Relaxed structures from a DFT study of an O vacancy near the interface of ZrO2/SiO2 on Si(001)

They can include metastable forms and reference structures, such as a clean host or a free molecule. Learned potentials proposed many of the starting structures, and made any amorphous part.

A periodic cell (H4O129Si122Zr33, charge +2), relaxed in r2SCAN:
288
Lattice="10.8885 0 0 0 10.8885 0 1.0815 -0.3679 38.1182" pbc="T T T"
O 2.787 2.752 0.174
O 8.3 8.129 0.205
Si 3.989 3.858 0.299
Si 9.455 9.275 0.284
Si 1.561 1.715 0.446
Si 2.043 7.095 0.368
Si 4.101 9.422 0.415
Si 7.161 7.012 0.51
Si 7.419 1.731 0.59
Si 9.055 3.528 0.801
Si 0.262 8.164 1.543
Si 2.821 0.056 1.642
Si 8.483 0.014 1.742
Si 5.624 2.763 1.653
Si 3.048 5.503 1.728
Si 8.329 5.471 1.794
Si 5.613 8.226 1.762
Si 0.082 2.791 1.884
Si 4.271 1.361 3.009
Si 9.833 6.809 3.021
Si 1.563 9.508 3.02
Si 6.997 4.038 3.11
Si 1.583 4.18 3.073
Si 4.382 6.792 3.148
Si 7.044 9.566 3.071
Si 9.796 1.268 3.223
Si 5.647 0.022 4.412
Si 2.94 2.743 4.386
Si 2.949 8.17 4.412
Si 8.427 8.168 4.39
Si 8.384 2.681 4.472
Si 0.239 5.487 4.465
Si 5.715 5.456 4.521
Si 0.293 10.819 4.509
Si 1.626 1.374 5.803
Si 6.997 1.357 5.811
Si 4.299 4.076 5.791
Si 9.754 4.09 5.795
Si 1.595 6.842 5.806
Si 7.094 6.826 5.819
Si 4.306 9.537 5.787
Si 9.759 9.496 5.817
Si 8.387 -0.005 7.139
Si 2.955 5.473 7.144
Si 2.971 0.02 7.179
Si 0.236 2.724 7.154
Si 5.656 2.728 7.163
Si 8.421 5.447 7.191
Si 0.227 8.158 7.188
Si 5.683 8.182 7.157
Si 4.338 1.373 8.547
Si 9.742 1.358 8.501
Si 1.602 4.108 8.5
Si 7.023 4.08 8.52
Si 4.324 6.803 8.517
Si 1.595 9.529 8.52
Si 7.057 9.535 8.522
Si 9.773 6.803 8.563
Si 5.72 0.018 9.891
Si 11.082 -0.024 9.859
Si 8.373 2.704 9.879
Si 2.982 2.779 9.864
Si 5.677 5.442 9.893
Si 11.136 5.439 9.903
Si 2.975 8.179 9.882
Si 8.396 8.172 9.907
Si 1.587 1.378 11.1
Si 9.713 4.085 11.216
Si 1.613 6.818 11.243
Si 4.381 9.531 11.223
Si 7.052 1.354 11.311
Si 4.343 4.101 11.3
Si 7.016 6.815 11.253
Si 9.731 9.535 11.296
Si 2.994 0.086 12.434
Si 11.085 2.655 12.465
Si 2.992 5.513 12.635
Si 8.371 5.463 12.608
Si 11.135 8.171 12.609
Si 8.353 -0.041 12.729
Si 5.704 2.725 12.689
Si 5.705 8.18 12.666
Si 1.551 4.045 13.74
Si 1.695 9.605 13.772
Si 4.305 1.312 13.965
Si 9.807 1.326 13.957
Si 9.758 6.82 13.968
Si 7.039 4.122 14.057
Si 4.276 6.917 14.079
Si 7.022 9.484 14.19
Si 2.644 2.521 15.101
Si 10.967 5.189 15.111
Si 0.581 0.183 15.195
Si 8.755 2.974 15.225
Si 3.298 8.769 15.258
Si 5.115 10.401 15.282
Si 5.873 5.764 15.351
Si 8.262 7.852 15.5
O 1.591 1.39 15.639
O 9.873 4.088 15.711
O 7.084 6.764 15.795
H 0.871 5.816 16.191
O 3.071 3.342 16.436
O 8.196 2.206 16.552
O 11.216 10.24 16.587
H 5.393 -0.054 16.681
O 2.5 8.636 16.715
O 5.134 5.413 16.759
O 8.923 8.115 16.988
Si 1.299 9.355 17.563
O 6.495 3.565 17.946
Si 7.883 2.738 18.048
Si 2.602 3.396 17.985
O 10.04 5.931 18.014
O 1.082 3.997 18.104
Si 5.325 4.658 18.167
Si 9.796 7.52 18.231
O 11.237 8.255 18.267
O 9.243 3.494 18.543
O 2.677 1.909 18.591
O 3.838 4.216 18.672
Si 10.519 4.518 18.67
O 1.99 10.263 18.709
O 7.495 1.517 19.006
O 5.939 5.589 19.346
Si 2.075 0.763 19.537
O 9.016 7.754 19.665
O 0.574 1.264 19.925
O 6.664 10.113 20.018
O 10.748 4.777 20.246
Si 7.554 0.571 20.294
O 9.138 0.252 20.517
O 2.951 0.582 20.883
Si 6.376 5.205 20.858
Si 10.412 1.031 21.106
O 7.832 4.574 21.136
Si 9.203 8.017 21.259
Zr 5.975 8.827 21.332
O 5.303 4.151 21.503
O 6.345 6.668 21.579
O 10.381 8.978 21.621
O 7.081 1.25 21.678
O 3.278 5.755 21.768
O 10.044 2.419 21.932
Zr 9.737 4.484 21.852
O 4.137 8.241 22.017
O 9.339 6.618 22.129
O 7.849 8.599 22.064
O 2.856 3.152 22.214
Si 3.916 4.355 22.272
O 1.541 7.661 22.257
O 11.093 0.302 22.394
Si 3.014 7.17 22.484
O 5.355 10.321 22.615
Zr 3.156 1.032 22.798
O 11.309 4.826 23.214
Zr 0.686 9.229 23.192
Zr 7.577 6.635 23.384
O 2.578 9.965 23.369
Zr 6.591 0.888 23.568
O 4.896 1.977 23.654
O 1.63 1.823 23.846
O 3.88 4.563 23.939
Zr 10.445 1.557 24.022
O 8.866 4.887 24.009
O 6.468 5.015 23.953
O 8.424 2.021 24.081
Zr 1.86 3.842 24.235
O 3.336 7.181 24.155
O 5.888 7.62 24.152
Zr 4.447 9.202 24.198
Zr 10.436 6.038 24.811
O 11.467 7.848 24.783
O 10.64 10.631 24.837
O 8.731 7.473 24.851
O 6.255 10.172 24.932
Zr 7.547 3.641 25.147
Zr 5.025 5.944 25.113
O 3.729 0.338 25.167
O 10.986 3.105 25.347
O 6.596 1.699 25.628
O 1.382 5.482 25.577
Zr 4.536 2.241 25.793
O 2.712 3.051 26.024
O 5.605 4.028 26.096
Zr 2.142 7.324 26.14
O 3.724 8.77 26.128
O 6.703 6.296 26.459
O 8.61 9.795 26.612
O 3.762 6.031 26.684
O 9.776 6.016 26.705
Zr 6.833 -0.161 26.8
Zr 8.314 7.605 26.846
Zr 10.528 10.442 26.903
O 1.466 0.821 27.013
O 1.288 9.152 27
Zr 3.039 10.499 26.982
O 8.002 3.763 27.071
O 9.923 1.487 27.169
Zr 0.935 2.774 27.243
O 4.714 0.93 27.466
O 6.475 8.874 27.626
Zr 6.495 4.931 28.027
O 9.981 7.979 28.133
O 1.867 6.885 28.214
O 7.258 1.143 28.335
O 10.393 3.946 28.357
O 2.228 3.811 28.5
Zr 8.895 2.5 28.567
O 4.884 3.716 28.655
Zr 3.348 5.513 28.7
O 8.021 6.21 28.692
Zr 9.955 5.9 28.884
O 5.215 6.435 29.009
O 2.79 9.705 28.977
Zr 0.834 8.54 29.132
O 10.615 10.359 29.054
Zr 5.59 1.909 29.346
Zr 5.818 8.375 29.429
O 0.87 1.9 29.594
O 7.282 3.461 29.585
O 5.369 10.484 29.865
O 3.684 1.533 30.034
O 11.025 6.995 30.301
Zr 2.313 3.017 30.398
O 9.225 1.851 30.486
O 7.398 8.26 30.505
O 2.818 5.183 30.62
Zr 3.519 10.428 30.625
Zr 10.861 0.491 30.784
O 4.325 8.387 30.93
O 9.519 4.646 30.956
O 1.016 9.371 31.073
O 5.817 2.474 31.438
Zr 7.894 3.223 31.594
O 1.969 0.838 31.833
O 1.031 3.669 31.934
Si 7.696 8.399 32.082
Si 10.548 4.5 32.179
O 3.516 3.425 32.272
O 6.957 4.892 32.292
Zr 11.146 7.9 32.34
O 9.148 7.858 32.41
O 9.826 -0.008 32.479
O 7.377 9.916 32.524
O 2.425 7.223 32.633
Si 4.82 2.604 32.719
O 7.789 1.671 32.828
Zr 2.479 5.175 32.785
O 11.201 5.834 32.812
O 6.47 7.531 32.844
Zr 4.195 7.989 32.803
O 3.295 9.814 32.924
Si 8.353 0.197 33.123
O 4.25 1.137 33.131
Si 2.77 0.449 33.207
O 9.715 3.595 33.29
Si 6.338 5.907 33.341
O 4.677 5.996 33.37
O 5.403 3.303 34.078
O 11.24 8.594 34.208
O 1.921 0.675 34.53
O 8.191 0.026 34.747
O 2.159 5.033 34.736
O 7.174 5.834 34.722
Si 9.894 3.367 34.937
O 11.374 2.706 35.302
O 8.65 2.497 35.443
O 9.197 7.44 35.444
O 3.401 2.508 35.541
O 9.603 4.851 35.534
Si 5.04 2.752 35.584
Si 10.704 8.069 35.625
O 6.103 1.503 35.742
Si 1.888 1.855 35.652
Si 8.46 6.023 35.701
Si 7.721 1.196 35.756
O 11.647 6.862 36.145
Si 1.644 5.521 36.187
O 5.387 3.772 36.81
O 10.79 9.214 36.803
H 11.802 4.474 36.918
O 1.832 1.182 37.126
O 2.918 5.871 37.116
O 8.121 0.737 37.247
O 7.825 5.98 37.194
H 5.864 9.645 37.35
O 4.124 7.92 37.98

A periodic cell (H4O129Si122Zr33, charge +2), relaxed in r2SCAN:
288
Lattice="10.8885 0 0 0 10.8885 0 1.0815 -0.3679 38.1182" pbc="T T T"
Si 1.991 7.811 -0.003
O 2.849 2.652 0.064
O 8.191 8.14 0.173
Si 4.033 3.767 0.298
O 2.257 6.236 0.345
Si 1.56 1.707 0.414
Si 3.841 9.257 0.375
Si 9.297 9.343 0.377
Si 7.449 1.814 0.586
Si 9.119 3.583 0.585
Si 7.12 6.954 0.55
Si 0.192 8.327 1.522
Si 2.766 0.036 1.622
Si 2.963 5.399 1.595
Si 5.643 2.765 1.691
Si 5.477 8.175 1.693
Si 8.345 0.066 1.787
Si 10.934 2.759 1.822
Si 8.285 5.395 1.812
Si 4.214 1.372 2.98
Si 1.491 4.172 3.029
Si 9.78 6.829 2.951
Si 6.89 9.56 3.033
Si 4.196 6.79 3.073
Si 1.447 9.608 3.055
Si 9.716 1.329 3.207
Si 6.877 4.131 3.17
Si 8.338 8.179 4.322
Si 5.548 0.031 4.406
Si 2.865 2.758 4.354
Si 0.165 5.509 4.421
Si 2.823 8.202 4.38
Si 0.174 0.004 4.536
Si 8.286 2.736 4.457
Si 5.544 5.489 4.501
Si 1.545 1.419 5.802
Si 6.918 1.377 5.785
Si 4.184 4.094 5.793
Si 9.674 4.128 5.774
Si 1.501 6.858 5.786
Si 6.981 6.856 5.771
Si 4.202 9.549 5.769
Si 9.648 9.514 5.787
Si 8.296 0.016 7.121
Si 5.573 2.748 7.137
Si 11.043 2.772 7.143
Si 2.852 5.49 7.135
Si 5.603 8.212 7.131
Si 2.882 0.041 7.163
Si 8.319 5.479 7.151
Si 11.02 8.178 7.156
Si 4.254 1.398 8.528
Si 9.659 1.386 8.476
Si 1.506 4.146 8.506
Si 6.939 4.104 8.495
Si 4.241 6.827 8.491
Si 9.674 6.832 8.537
Si 1.5 9.549 8.498
Si 6.963 9.568 8.511
Si 10.998 0.006 9.834
Si 2.901 2.808 9.844
Si 5.637 0.048 9.879
Si 8.293 2.734 9.855
Si 5.596 5.469 9.867
Si 11.04 5.476 9.892
Si 2.896 8.204 9.854
Si 8.31 8.204 9.886
Si 1.51 1.403 11.08
Si 9.634 4.109 11.204
Si 1.534 6.85 11.227
Si 6.938 6.838 11.233
Si 4.301 9.553 11.208
Si 6.978 1.383 11.295
Si 4.268 4.128 11.281
Si 9.652 9.565 11.277
Si 2.919 0.11 12.409
Si 11.016 2.683 12.444
Si 2.92 5.541 12.614
Si 8.297 5.491 12.588
Si 5.636 8.202 12.649
Si 11.063 8.209 12.59
Si 8.284 -0.008 12.713
Si 5.633 2.755 12.668
Si 1.489 4.065 13.724
Si 1.626 9.636 13.763
Si 4.238 1.333 13.937
Si 9.748 1.352 13.947
Si 9.693 6.847 13.948
Si 6.978 4.144 14.04
Si 4.217 6.929 14.07
Si 6.962 9.508 14.174
Si 2.594 2.544 15.078
Si 10.903 5.215 15.084
Si 0.528 0.22 15.186
Si 8.7 3.005 15.203
Si 3.243 8.788 15.223
Si 5.828 5.784 15.336
Si 5.05 10.424 15.253
Si 8.209 7.877 15.487
O 1.535 1.428 15.646
O 9.81 4.122 15.71
O 7.028 6.795 15.793
H 0.805 5.845 16.167
O 3.058 3.362 16.413
O 8.152 2.239 16.545
O 11.173 10.279 16.592
H 5.314 -0.028 16.656
O 2.455 8.654 16.694
O 5.133 5.406 16.767
O 8.875 8.118 16.992
Si 1.263 9.379 17.538
Si 7.879 2.746 18.048
Si 2.597 3.413 17.957
O 6.481 3.56 18.023
O 10.02 5.948 18.034
O 1.075 4.01 18.091
Si 5.315 4.667 18.174
Si 9.77 7.539 18.219
O 11.203 8.284 18.262
O 9.242 3.501 18.549
O 2.676 1.924 18.57
Si 10.514 4.528 18.649
O 3.824 4.227 18.674
O 1.969 10.269 18.7
O 7.54 1.505 19.008
O 5.925 5.608 19.361
Si 2.078 0.774 19.503
O 9.018 7.772 19.684
O 0.588 1.285 19.928
O 6.696 10.113 20.042
O 10.763 4.771 20.236
Si 7.584 0.575 20.301
O 9.162 0.245 20.56
O 2.967 0.592 20.854
Si 6.403 5.204 20.851
Si 10.444 1.033 21.113
O 7.864 4.581 21.138
Si 9.228 8.017 21.272
Zr 6.011 8.809 21.33
O 5.346 4.142 21.516
O 6.376 6.657 21.601
O 7.102 1.26 21.685
O 10.405 8.971 21.665
Zr 9.771 4.486 21.838
O 3.317 5.756 21.793
O 10.083 2.416 21.955
O 9.372 6.614 22.144
O 4.179 8.236 22.065
O 7.873 8.591 22.09
O 2.895 3.155 22.219
Si 3.96 4.354 22.279
O 1.58 7.656 22.295
O 11.15 0.303 22.395
Si 3.054 7.164 22.518
O 5.403 10.302 22.633
Zr 3.186 1.024 22.756
O 11.351 4.824 23.22
Zr 0.73 9.234 23.21
Zr 7.612 6.62 23.394
O 2.629 9.975 23.382
Zr 6.635 0.871 23.568
O 4.924 1.943 23.663
O 1.687 1.816 23.851
Zr 10.498 1.558 24.017
O 3.931 4.551 23.951
O 8.91 4.881 24.032
O 6.51 4.998 23.978
O 8.475 2.002 24.097
Zr 1.908 3.834 24.229
O 3.374 7.17 24.191
O 5.927 7.596 24.188
Zr 4.491 9.194 24.22
Zr 10.49 6.037 24.806
O 11.516 7.858 24.82
O 8.778 7.462 24.862
O 10.707 10.633 24.851
O 6.313 10.149 24.954
Zr 5.069 5.926 25.135
O 3.789 0.301 25.227
Zr 7.599 3.625 25.157
O 11.044 3.095 25.351
O 6.641 1.683 25.63
O 1.43 5.477 25.584
Zr 4.584 2.214 25.786
O 2.769 3.048 26.026
O 5.657 4.01 26.127
Zr 2.181 7.313 26.172
O 3.773 8.747 26.167
O 6.758 6.289 26.482
O 8.691 9.781 26.631
O 3.806 6.02 26.722
O 9.844 6.023 26.719
Zr 6.903 -0.182 26.809
Zr 8.382 7.589 26.854
Zr 10.607 10.447 26.908
O 1.549 0.809 27.039
Zr 3.117 10.478 27.034
O 8.068 3.751 27.08
O 1.349 9.14 27.06
O 10.005 1.484 27.182
Zr 1.009 2.768 27.234
O 4.793 0.926 27.492
O 6.585 8.852 27.677
Zr 6.56 4.913 28.034
O 10.042 7.95 28.201
O 7.348 1.142 28.322
O 10.468 3.945 28.341
O 1.892 6.86 28.266
O 2.299 3.803 28.513
Zr 8.979 2.494 28.58
O 4.946 3.726 28.691
Zr 3.413 5.509 28.719
O 8.089 6.187 28.707
Zr 10.02 5.881 28.894
O 5.284 6.435 29.046
O 2.836 9.698 29.062
O 10.684 10.352 29.08
Zr 0.881 8.546 29.177
Zr 5.681 1.91 29.332
Zr 5.981 8.329 29.49
O 0.923 1.888 29.607
O 7.357 3.443 29.586
O 5.499 10.459 29.858
O 3.781 1.51 30.028
Zr 2.39 2.97 30.389
O 11.063 6.988 30.398
O 9.285 1.821 30.504
O 7.555 8.164 30.598
O 2.856 5.174 30.651
Zr 3.673 10.421 30.652
Zr 10.921 0.477 30.819
O 9.617 4.602 30.914
O 4.485 8.402 30.988
O 0.986 9.33 31.153
O 5.887 2.48 31.425
Zr 7.961 3.195 31.608
O 2.054 0.797 31.803
O 1.117 3.577 31.944
Si 10.629 4.405 32.144
Si 7.791 8.373 32.178
O 3.575 3.387 32.279
O 7.065 4.904 32.275
Zr 11.231 7.775 32.319
O 9.897 0.011 32.542
O 7.446 9.901 32.537
O 2.49 7.221 32.553
O 9.267 7.916 32.598
Si 4.898 2.581 32.712
O 7.813 1.647 32.833
Zr 2.569 5.144 32.758
O 11.289 5.736 32.777
Zr 4.261 7.98 32.841
O 6.548 7.51 32.92
O 3.331 9.79 32.963
O 4.333 1.097 33.085
Si 8.406 0.191 33.157
Si 2.835 0.446 33.201
O 9.757 3.535 33.238
Si 6.368 5.861 33.327
O 4.711 5.952 33.269
O 5.475 3.313 34.049
O 1.958 0.731 34.489
O 2.249 5.51 34.742
O 11.627 7.861 34.655
O 8.226 -0.003 34.768
O 7.061 5.746 34.77
Si 9.948 3.373 34.91
O 11.499 2.857 35.208
O 8.763 2.433 35.424
O 3.45 2.579 35.448
O 9.539 4.856 35.407
O 9.04 7.407 35.446
Si 1.944 1.927 35.614
Si 5.098 2.77 35.571
Si 1.697 6.724 35.603
O 6.151 1.511 35.679
Si 8.36 5.937 35.721
Si 7.764 1.186 35.769
Si 10.498 7.86 35.958
O 2.851 7.494 36.441
O 11.315 6.58 36.626
O 5.44 3.763 36.806
O 10.659 9.204 36.84
O 1.844 1.232 37.06
O 7.809 5.88 37.226
H 5.444 9.367 37.174
O 8.087 0.755 37.27
H 10.651 3.625 37.354

A periodic cell (H4O129Si122Zr33, charge +2), relaxed in HSE06:
288
Lattice="10.8885 0 0 0 10.8885 0 1.0815 -0.3679 38.1182" pbc="T T T"
O 2.831 2.638 0.164
O 8.284 8.042 0.208
Si 3.995 3.77 0.348
Si 1.573 1.637 0.446
Si 3.926 9.152 0.362
Si 9.402 9.215 0.351
Si 7.171 6.899 0.54
Si 7.472 1.739 0.612
Si 1.847 6.885 0.576
Si 9.142 3.501 0.672
Si 2.771 10.797 1.599
Si 5.629 2.694 1.701
Si 0.148 8.086 1.667
Si 5.54 8.092 1.729
Si 3 5.344 1.83
Si 8.262 5.311 1.849
Si 8.409 10.841 1.772
Si 0.073 2.667 1.881
Si 4.217 1.259 2.981
Si 1.503 4.05 3.138
Si 9.709 6.707 3.084
Si 1.488 9.462 3.064
Si 6.941 9.485 3.059
Si 9.739 1.218 3.233
Si 6.878 4.025 3.203
Si 4.31 6.724 3.189
Si 2.885 2.627 4.406
Si 2.875 8.115 4.435
Si 8.321 8.096 4.409
Si 5.574 10.835 4.416
Si 8.312 2.637 4.476
Si 0.169 5.407 4.496
Si 0.208 10.769 4.544
Si 5.609 5.387 4.588
Si 1.563 1.296 5.839
Si 6.937 1.289 5.806
Si 4.204 3.992 5.829
Si 9.687 4.017 5.825
Si 1.526 6.771 5.823
Si 9.676 9.425 5.825
Si 4.242 9.473 5.81
Si 7.008 6.765 5.86
Si 8.32 -0.065 7.145
Si 2.913 -0.05 7.205
Si 5.6 2.659 7.168
Si 11.066 2.664 7.175
Si 2.874 5.397 7.164
Si 8.357 5.386 7.208
Si 5.62 8.128 7.184
Si 11.049 8.094 7.192
Si 9.678 1.299 8.509
Si 6.96 4.018 8.53
Si 1.526 4.055 8.529
Si 4.254 6.742 8.525
Si 1.528 9.463 8.531
Si 6.992 9.489 8.54
Si 4.28 1.318 8.561
Si 9.71 6.748 8.576
Si 11.024 -0.076 9.858
Si 5.666 -0.028 9.905
Si 2.927 2.732 9.869
Si 8.317 2.653 9.883
Si 5.618 5.39 9.89
Si 11.073 5.392 9.921
Si 2.917 8.123 9.886
Si 8.339 8.127 9.911
Si 1.532 1.327 11.099
Si 9.656 4.036 11.224
Si 6.957 6.767 11.247
Si 4.324 9.482 11.228
Si 7.001 1.31 11.32
Si 4.29 4.057 11.303
Si 1.559 6.774 11.254
Si 9.678 9.49 11.298
Si 2.945 0.043 12.428
Si 11.038 2.61 12.456
Si 8.318 5.426 12.596
Si 2.95 5.477 12.634
Si 11.09 8.138 12.607
Si 8.311 -0.08 12.727
Si 5.656 2.689 12.684
Si 5.659 8.136 12.66
Si 1.511 4.002 13.724
Si 1.649 9.572 13.779
Si 4.259 1.273 13.952
Si 9.766 1.288 13.958
Si 6.994 4.09 14.046
Si 9.71 6.785 13.953
Si 4.239 6.879 14.084
Si 6.985 9.44 14.177
Si 2.612 2.493 15.085
Si 10.921 5.152 15.077
Si 0.551 0.166 15.191
Si 8.714 2.95 15.201
Si 3.27 8.743 15.242
Si 5.852 5.739 15.342
Si 5.081 10.364 15.253
Si 8.232 7.821 15.492
O 1.554 1.375 15.633
O 9.827 4.063 15.69
O 7.059 6.736 15.798
H 0.819 5.775 16.164
O 3.048 3.321 16.419
O 8.163 2.204 16.548
O 11.207 10.243 16.603
H 5.356 -0.097 16.655
O 2.5 8.646 16.723
O 5.138 5.378 16.764
O 8.903 8.088 16.985
Si 1.297 9.36 17.56
Si 7.889 2.734 18.041
Si 2.599 3.39 17.965
O 6.496 3.551 18.004
O 10.044 5.935 18.037
O 1.086 4.002 18.113
Si 5.324 4.644 18.173
Si 9.798 7.524 18.22
O 11.234 8.257 18.262
O 9.247 3.496 18.534
O 2.665 1.907 18.582
O 3.835 4.198 18.666
Si 10.521 4.515 18.659
O 1.974 10.258 18.733
O 7.539 1.508 19.009
O 5.927 5.585 19.359
Si 2.065 0.77 19.529
O 9.05 7.775 19.679
O 0.569 1.276 19.933
O 6.687 10.129 20.044
O 10.735 4.756 20.246
Si 7.568 0.591 20.308
O 9.142 0.271 20.582
O 2.938 0.629 20.89
Si 6.38 5.222 20.864
Si 10.426 1.058 21.124
O 7.837 4.608 21.179
Si 9.231 8.029 21.267
Zr 6.007 8.832 21.328
O 5.308 4.181 21.53
O 6.35 6.685 21.585
O 7.075 1.287 21.679
O 10.382 8.998 21.687
Zr 9.748 4.51 21.849
O 3.293 5.807 21.788
O 10.066 2.444 21.959
O 4.173 8.286 22.036
O 9.367 6.63 22.142
O 7.866 8.584 22.067
O 2.857 3.213 22.242
Si 3.924 4.406 22.287
O 1.578 7.729 22.268
O 11.125 0.34 22.41
Si 3.044 7.226 22.494
O 5.444 10.307 22.634
Zr 3.13 1.089 22.784
O 11.303 4.848 23.233
Zr 0.723 9.283 23.2
Zr 7.597 6.66 23.373
O 2.623 10.021 23.375
Zr 6.598 0.926 23.555
O 4.888 1.977 23.64
O 1.635 1.884 23.844
Zr 10.466 1.612 24.018
O 3.894 4.612 23.953
O 8.877 4.93 24.034
O 6.487 5.055 23.962
O 8.441 2.058 24.093
Zr 1.873 3.894 24.247
O 3.365 7.236 24.164
O 5.912 7.645 24.16
Zr 4.483 9.243 24.194
O 10.671 -0.188 24.846
Zr 10.454 6.091 24.796
O 8.746 7.499 24.847
O 11.487 7.904 24.782
O 6.259 10.228 24.958
Zr 7.556 3.681 25.138
Zr 5.057 5.981 25.108
O 3.736 0.392 25.198
O 11.023 3.137 25.363
O 6.597 1.752 25.604
O 1.398 5.55 25.556
Zr 4.551 2.272 25.773
O 2.733 3.101 26.024
O 5.626 4.075 26.101
Zr 2.163 7.388 26.121
O 3.732 8.828 26.122
O 6.728 6.35 26.465
O 8.654 9.843 26.613
O 3.779 6.088 26.665
O 9.813 6.081 26.697
Zr 6.882 -0.113 26.789
Zr 8.354 7.644 26.832
Zr 10.571 10.507 26.894
O 1.499 0.871 27.021
O 1.313 9.207 27.003
Zr 3.067 10.551 26.985
O 8.022 3.816 27.054
O 9.969 1.539 27.187
Zr 0.969 2.817 27.239
O 4.736 1.005 27.462
O 6.529 8.937 27.623
Zr 6.537 4.987 28.01
O 10.016 8.01 28.14
O 1.92 6.955 28.2
O 7.282 1.216 28.306
O 10.421 4 28.348
Zr 8.92 2.565 28.539
O 2.257 3.89 28.498
Zr 3.395 5.582 28.642
O 4.926 3.792 28.667
O 8.063 6.252 28.676
Zr 9.992 5.957 28.864
O 5.245 6.505 28.979
O 2.806 9.776 28.993
O 10.658 10.404 29.039
Zr 0.858 8.589 29.121
Zr 5.634 1.982 29.322
Zr 5.869 8.43 29.41
O 0.943 1.95 29.587
O 7.324 3.516 29.571
O 5.412 10.531 29.824
O 3.748 1.591 30.023
O 11.071 7.035 30.288
O 9.279 1.915 30.442
Zr 2.379 3.059 30.355
O 7.43 8.327 30.499
O 2.893 5.276 30.597
Zr 3.59 10.49 30.602
Zr 10.904 0.544 30.751
O 4.389 8.459 30.917
O 9.575 4.691 30.984
O 1.003 9.408 31.065
O 5.877 2.533 31.427
Zr 7.948 3.284 31.565
O 2.025 0.866 31.794
O 1.122 3.753 31.88
Si 7.754 8.473 32.066
O 3.584 3.501 32.229
Si 10.627 4.545 32.182
O 7.02 4.951 32.271
Zr 11.185 7.953 32.324
O 9.885 0.077 32.44
O 9.203 7.918 32.377
O 7.452 9.989 32.512
Zr 2.566 5.268 32.625
O 2.495 7.31 32.626
Si 4.878 2.675 32.706
O 7.866 1.751 32.801
O 11.307 5.881 32.8
O 6.537 7.605 32.839
Zr 4.272 8.07 32.777
O 3.371 9.882 32.908
Si 8.425 0.278 33.105
O 4.288 1.213 33.099
Si 2.82 0.514 33.179
O 9.846 3.633 33.306
Si 6.407 5.972 33.314
O 4.745 6.08 33.315
O 5.436 3.372 34.074
O 11.219 8.685 34.193
O 1.95 0.76 34.483
O 8.285 0.1 34.723
O 2.392 5.172 34.712
O 7.236 5.88 34.695
Si 10.016 3.434 34.955
O 11.549 2.887 35.312
O 3.485 2.522 35.528
O 8.804 2.527 35.456
O 9.704 4.931 35.505
O 9.225 7.474 35.453
Si 5.113 2.795 35.589
Si 10.677 8.185 35.611
O 6.216 1.585 35.689
Si 1.976 1.897 35.654
Si 8.503 6.046 35.705
Si 7.825 1.255 35.76
Si 1.869 5.829 36.004
O 11.721 6.975 36.047
O 5.394 3.77 36.86
O 10.775 9.21 36.866
O 1.872 1.177 37.087
O 8.153 0.773 37.246
O 7.864 5.926 37.175
H 5.607 9.319 37.225
H 10.672 3.545 37.44
O 2.47 5.496 37.406
O 3.917 7.62 37.969
